formula; space group; system; functional; remark; result
interstitial H in amorphous In-Ga oxide (In:Ga = 2:1); -; 180-atom sample no. 8; r2SCAN; "a learned potential made the glass; not checked against measurements"; "mean energy over all O sites, relative to the most stable form found (charge +1) 0.90 eV; standard deviation of the energy over all O sites (charge +1) 0.34 eV"
am-InGaZnO4; -; "O atom (neighbours Ga at 1.85 Å (which has 4 O), In at 2.12 Å (5 O), In at 2.15 Å (5 O); 3.6 Å from the defect) at an O vacancy (charge 0; the missing O was bonded to 3 In and 1 Ga; nearest metals Ga at 1.4 Å, In at 1.9 Å, In at 2.2 Å, In at 2.6 Å and Ga at 3.4 Å)"; r2SCAN with half a core hole; "such values missed their lab check; a learned potential made the glass"; "shift of the onset of the O K-edge absorption (relative to the same atom without the defect) -0.10 eV; shift of the centroid of the O K-edge absorption (relative to the same atom without the defect) 0.37 eV"
the reaction 27 Mo(s) + MoH2(EtCp)2(g) → 14 Mo2C(s) + 10 H2(g); -; -; rev-vdW-DF2; this method missed its lab check, putting depositions too far uphill; "electronic reaction energy -7.38 eV; reaction free energy with each gas at 1 bar (200 °C) -14.75 eV; reaction free energy with each gas at 1 bar (300 °C) -15.79 eV; reaction free energy with each gas at 1 bar (400 °C) -16.87 eV"
RhNiP; P4/nmm, No. 129; relaxed using the r2SCAN functional; PBEsol + Boltzmann transport with a constant relaxation time; "the same calculation in r2SCAN missed its lab check on Hall coefficients for a constant mean free path; a component's sign depends on the scattering that is assumed"; "ordinary weak-field Hall coefficient at 295 K (negative if electron-like) (field along a) -2.60 ×10⁻¹⁰ m³/C; ordinary weak-field Hall coefficient at 295 K (negative if electron-like) (field along c) 3.71 ×10⁻¹⁰ m³/C; ordinary weak-field Hall coefficient at 295 K (negative if electron-like) (averaged over directions) -0.496 ×10⁻¹⁰ m³/C"
lone platinum atom on a free-standing one-layer 1H-MoS2 membrane with one vacant S column (two S atoms missing); -; -; RPBE on r2SCAN+rVV10 geometries; not checked against measurements; barrier to pass through the sheet from where it lands 3.07 eV
cleavage of free CHFI⁺ into CFI and H with the charge retained on the H fragment; -; -; ωB97M-V//ωB97X-D3(BJ); not checked against measurements; dissociation energy at 0 K 8.71 eV
the Σ13 (320)[001] symmetric tilt grain boundary in rock-salt MgO; -; -; HSE06; not checked against measurements; grain boundary energy 1.755 J/m²
(OH + H)/Si0.5Ge0.5(100) (one Si–OH and one Ge–H per dimer, alternate sides of the row); -; etch step (*Ge)(*GeH)(*Si)Si(OH) + H2O(g) + H2O(g) → (*Ge)(*GeH)Si(OH)2 + *SiH + H2O(g) (H2O breaking the Si-Si back bond, with a second H2O as the proton's relay), attack on the 2.36 Å bond of Si, initial distances to O, Si, Ge and Ge of 1.66, 2.36, 2.40 and 2.47 Å respectively, 1.22 nm² slab cell; transition-state theory on HSE06-D3(BJ)//r2SCAN+rVV10 with a ωB97M-V cluster correction; "r2SCAN+rVV10 missed its lab check on barriers; one random arrangement of the alloy"; "log10 of the rate constant of crossing the barrier in s⁻¹ (from the adsorbed state, 25 °C) -18.0; log10 of the rate constant of crossing the barrier in s⁻¹ (from the adsorbed state, 250 °C) -5.6; log10 of the rate constant of crossing the barrier in s⁻¹ (from the adsorbed state, 600 °C) 1.0"
*Al(CH3)2Cl + *CuCl → *Al(CH3)2Cl2 + *Cu on Al-terminated θ-phase CuAl2(001); -; -; rev-vdW-DF2; "this method puts whole depositions too far uphill; the surface itself rearranges"; reaction energy (each species adsorbed separately) 0.00 eV
free pair of neutral chlorine atoms; -; lowest electronic state found, relative to the separated-atom limit; scalar-relativistic Hartree-Fock; not checked against measurements; "interaction energy (1.6 Å apart) 2.343 eV; interaction energy (1.8 Å apart) -0.328 eV; interaction energy (2 Å apart) -0.808 eV"
Pd at the Σ13 (320)[001] STGB in fcc Cu; -; solute at the most compressed Cu site of the GB, 1 atom per 0.69 nm²; r2SCAN; this method missed its lab check; segregation energy from a substitutional site in bulk Cu (negative if bound) 0.22 eV
Cr(CO)4 + CO dissociation channel of the isolated Cr(CO)5 molecule; -; -; r2SCAN-D4//ωB97X-D3(BJ); not checked against measurements; bond dissociation energy at 0 K 1.86 eV
W; -; Va_W-mediated Zn_W diffusion, path: the lowest for long-range travel; RPBE; the same calculation in PBEsol missed its lab check; "migration volume (positive if pressure raises the barrier) 1.1 Å³; slope of the migration barrier with tensile biaxial strain in the (110) plane (minimum over orientations) -75 meV/%; slope of the migration barrier with tensile biaxial strain in the (110) plane (maximum over orientations) 34 meV/%; slope of the migration barrier with tensile strain under uniaxial stress along [100] (minimum over orientations) -11 meV/%; slope of the migration barrier with tensile strain under uniaxial stress along [100] (maximum over orientations) -5 meV/%"
O vacancy near the interface of m-HfO2(001) on a-SiO2; -; 0.6 Å into the amorphous SiO2 from interface 1, total charge 0, reaction: the O vacancy + H2 → 2 H on its cations; r2SCAN; "one path at one site in one model; a lower spin state wasn't relaxed; not checked against measurements"; energy of the transition state relative to the neutral site alone and H2 in the gas 2.02 eV
aqueous conversion of [NbOCl2(OH)2(H2O)]⁻ (distorted octahedral, singlet) to [NbOCl2(OH)2]⁻ (square pyramidal, singlet); -; atom balance closed with H2O(liq); ωB97M-V/SMD//B3LYP-D4 with no outer waters; not checked against measurements; standard Gibbs energy change at 25 °C 8.2 kJ/mol
bare amorphous HfO2; -; "etch step *OH + *OH → *O + H2O(g) (H2O forming from OH and a neighbouring OH; once the site has reacted with 2 HF), 1.19 nm² cell"; r2SCAN+rVV10; one patch of a glass that a learned potential made; "O-H distance at the transition state (a bond that the reaction forms) 1.07 Å; O-H distance at the transition state (a bond that the reaction breaks) 1.46 Å; O-Hf distance at the transition state (a bond that the reaction breaks, shorter of two) 2.34 Å; O-Hf distance at the transition state (a bond that the reaction breaks, longer of two) 2.46 Å; lower bound on the transition state's imaginary frequency 400 cm-1"